Computed values

formula; space group; functional; volumetric mass density [g cm⁻³]; energy relative to competing phases [meV atom⁻¹]; crystal binding energy relative to isolated atoms [eV per atom]; DOS at the Fermi level [per eV per atom]
orthorhombic tantalum rhodium silicide TaRhSi; Pnma; DFT (PBE); 11.71; -149; 6.98; 0.20